Calculated properties

Within HSE06 hybrid DFT, Li4CdN2 (lithium cadmium nitride) in C2/m, #12 (under biaxial strain of -1.2% in the (0001) plane) is found to have a photon energy at which the absorption coefficient reaches 10 μm⁻¹ of 2.856 eV, a 589 nm reflectivity of 21.68 %, a n(589 nm) of 2.743, a n(193 nm) of 1.675 and an extinction coefficient κ (λ = 193 nm) of 1.394.
Within DD-RSH-CAM, NaBrF2 in R-3m, #166 (under biaxial strain of -3.6% in the (0001) plane) is found to have a photon energy at which the absorption coefficient reaches 10 μm⁻¹ of 9.325 eV, a 589 nm reflectivity of 4.054 %, a n(589 nm) of 1.504, an extinction coefficient κ (λ = 589 nm) of 0.000, a n(193 nm) of 1.631 and an extinction coefficient κ (λ = 193 nm) of 0.002.
LiAlSe2 (lithium aluminum selenide) in Aem2, #39 was studied in r2SCAN meta-GGA, where its photon energy at which the absorption coefficient reaches 10 μm⁻¹ equals 4.075 eV, its 589 nm reflectivity equals 16.43 %, its n(589 nm) equals 2.363, its extinction coefficient κ (λ = 589 nm) equals 0.001, its n(193 nm) equals 2.420 and its extinction coefficient κ (λ = 193 nm) equals 1.788.
Within r2SCAN meta-GGA, InSiTe3 in P-31m, #162 is found to have a photon energy at which the absorption coefficient reaches 10 μm⁻¹ of 1.590 eV, a 589 nm reflectivity of 37.38 %, a n(589 nm) of 3.927, an extinction coefficient κ (λ = 589 nm) of 0.900, a n(193 nm) of 1.358 and an extinction coefficient κ (λ = 193 nm) of 2.608.